Crystal & Space group & System & Functional & Result \\
\hline
lacunar spinel GaMo4S8 & #216 & - & DFT (PBEsol) & formation energy -0.88 eV/atom \\
monoclinic ordered AgInSe0.5Te1.5 & #5 & biaxially strained by +1.2% in the (001) plane & B3LYP & calculated band gap 1.25 eV \\